DFT results

Compound  Space group  Case  Functional  Result
tetragonal YLi2B2C  I4/mmm  -  PET-OMat-S (machine-learned potential)  lowest q = 0 optical phonon frequency ν_opt (minus sign if imaginary) 110.0 cm^-1
rhombohedral antimony  -  -2% strain applied along the [11-20] axis  PET-OMAD-S (machine-learned potential)  lowest q = 0 optical phonon frequency ν_opt (minus sign if imaginary) 92.00 cm^-1
trigonal WMo2  P-3m1  (0001) in-plane biaxial strain of -0.5%  r2SCAN meta-GGA  lowest q = 0 optical phonon frequency ν_opt (minus sign if imaginary) 185.2 cm^-1
L10 PdZn  -  -  GGA-PBEsol  lowest q = 0 optical phonon frequency ν_opt (minus sign if imaginary) 179.2 cm^-1
fluorite-type cobalt disilicide  Fm-3m  +2% (001) biaxial strain, out-of-plane dimension fixed  GGA-PBEsol  lowest q = 0 optical phonon frequency ν_opt (minus sign if imaginary) 307.4 cm^-1
hexagonal Mg2PCl  P-6m2  -  PET-MAD-S 1.6 (machine-learned potential)  lowest q = 0 optical phonon frequency ν_opt (minus sign if imaginary) 78.85 cm^-1
trigonal TiWN  P3m1  -  PET-OMat-S (machine-learned potential)  lowest q = 0 optical phonon frequency ν_opt (minus sign if imaginary) 145.9 cm^-1
monoclinic ZrTiMo2Si8  Pm  -  PET-OMAD-S (machine-learned potential)  lowest q = 0 optical phonon frequency ν_opt (minus sign if imaginary) 108.1 cm^-1
B2 IrAl  Pm-3m  -2% uniaxial strain along [111]  DFT-LDA  lowest q = 0 optical phonon frequency ν_opt (minus sign if imaginary) 287.7 cm^-1
2H-WSSe  P6_3mc  [1-100]–[11-20] shear strain: +4.5%  GFN1-xTB (tight binding)  lowest q = 0 optical phonon frequency ν_opt (minus sign if imaginary) 22.19 cm^-1
rhombohedral Mg2SnGeO6  R3  at p = 2 GPa  rigid-ion Morse (force field)  lowest q = 0 optical phonon frequency ν_opt (minus sign if imaginary) 182.8 cm^-1
PdMg  P4/mmm  -  r2SCAN meta-GGA  lowest q = 0 optical phonon frequency ν_opt (minus sign if imaginary) 238.4 cm^-1
trigonal KMgYH6  P3m1  -  MACE-MPA-0 (machine-learned potential)  lowest q = 0 optical phonon frequency ν_opt (minus sign if imaginary) -700.0 cm^-1
2H-AuAlO2  P6_3/mmc  -  GGA-PBEsol  lowest q = 0 optical phonon frequency ν_opt (minus sign if imaginary) 58.40 cm^-1; average ε∞ 8.736; n_avg (long-wavelength limit, mean over directions) 2.956
wurtzite InAs  P63mc  -  GFN1-xTB (tight binding)  lowest q = 0 optical phonon frequency ν_opt (minus sign if imaginary) 15.31 cm^-1
Al5PAs4  I-4m2  -  MACE-MPA-0 (machine-learned potential)  lowest q = 0 optical phonon frequency ν_opt (minus sign if imaginary) 76.55 cm^-1